| compound | system | functional | remark | result |
|---|---|---|---|---|
| aqueous-phase Si–Cl scission of Si(OH)3-Cl by the OH⁻ ion | 3 extra explicit H2O, [etchant] = 1 M, direct route, no adduct | r2SCAN-D4/SMD//B3LYP-D4 | this method missed its lab check; the change with temperature is unreliable | log10 of the per-bond transition state theory rate in s⁻¹ at 80 °C in 1 M etchant 6.7 |
| neutral aqueous hydrolysis of Si(NH2)3–CH2SiH3 (a cluster mimicking SiCN) at the Si–C bond | neat H₂O, associative path, 3 added explicit H₂O | LC-ωPBE-D3(BJ)/SMD//B3LYP-D4 | this method missed its lab check; the change with temperature is unreliable; probably overstates the barrier, as another protonated group would leave first | base-10 logarithm of the per-bond Eyring rate (s⁻¹) in neat water at 80 °C -8.8; base-10 logarithm of the per-bond Eyring rate (s⁻¹) in neat water at 160 °C -5.0 |